Computed values

Q: What does r²SCAN give for Na$_3$IrB in #129?
A: The bulk modulus is 23 GPa.

Task: estimate the r²SCAN result for BaRu2Si2 in Fddd.
Answer: bulk modulus 116 GPa

Task: estimate the r²SCAN result for Ca2Hg2ZrTi3O12 in P21/c.
Answer: bulk modulus 190 GPa

Task: estimate the r2SCAN+rVV10 result for Ga$_{19}$P$_7$Se$_{13}$ in #8.
Answer: bulk modulus 43 GPa